Q: What does r²SCAN give for TlLuSi2O7 (space group C2)?
A: The heat of formation is -2.7 eV atom⁻¹.

Task: estimate the PBEsol result for RbK(BF4)F (space group P3m1).
Answer: net magnetic moment μ 0.0 μB per atom

Task: estimate the r2SCAN+rVV10 result for As2Se3 (space group C2).
Answer: heat of formation -0.1 eV atom⁻¹
In experiments on As2Se3 (rhomb), the formation enthalpy is -102.5 kJ/mol (298 K).

Q: What does G0W0 from r2SCAN give for NaSi2P3 (space group Cmc21) (start: r²SCAN)?
A: The minimum over k of E_c(k) − E_v(k) in r2SCAN-based G0W0 is 2.33 eV and the energy of the minimum direct gap above E_g in r²SCAN-based G₀W₀ is 0.04 eV.

Q: What does r2SCAN, from the optical spectrum give for PtTe (space group R-3m)?
A: The ħω_p (Drude) is 6.21 eV.

Task: estimate the PBEsol result for LaPdGe (space group I41md).
Answer: ω_log 9.8 meV, clean-limit London penetration depth 87 nm, ξ_clean 93 nm, relative spread of the superconducting gap Δ_k across the Fermi surface 43 % and λ × mean-squared phonon energy 97 meV²

Q: What does r²SCAN give for Ca3B2N4 (space group Cmce)?
A: The static relative permittivity is 13.

Q: What does r²SCAN give for Y5Ru3 (space group P63/mcm)?
A: The ρ is 6.70 g/cm³, the formation energy ΔE_cp relative to the most competing phases is 36 meV atom⁻¹, the cohesion energy is 5.23 eV atom⁻¹ and the DOS at E_F is 0.66 per eV per atom.

Q: What does r²SCAN give for RbYMo2O8 (space group Pbcn)?
A: The ρ is 4.19 g/cm³, the formation energy ΔE_cp relative to the most competing phases is -38 meV atom⁻¹ and the cohesion energy is 5.88 eV atom⁻¹.

Q: What does r²SCAN give for Nb2BeBP (space group P-6m2)?
A: The room-temperature resistivity is 30 micro-ohm cm.

Task: estimate the r²SCAN result for BaIr2P2 (space group I4/mmm).
Answer: ρ 9.70 g/cm³, formation energy ΔE_cp relative to the most competing phases 28 meV atom⁻¹, cohesion energy 5.59 eV atom⁻¹ and DOS at E_F 0.49 per eV per atom

Task: estimate the HSE06 result for Li2CuBN2 (space group P42/mnm).
Answer: heat of formation -0.6 eV atom⁻¹

Task: estimate the r²SCAN result for NaCl-type TbSe.
Answer: ρ 8.24 g/cm³ and DOS at E_F 0.47 per eV per atom

Task: estimate the PBEsol result for LiCoGa2 (space group Fm-3m).
Answer: ω_log 16.2 meV, clean-limit London penetration depth 37 nm, ξ_clean 2088 nm and λ × mean-squared phonon energy 159 meV²

Task: estimate the r2SCAN+rVV10 result for ScCu2 (space group I4/mmm).
Answer: V/N 15 Å³/atom

Q: What does r²SCAN give for LaDyOSe2 (space group P4/nmm) (remark: 4f moments left out)?
A: The net magnetic moment μ is 0.0 μB per atom.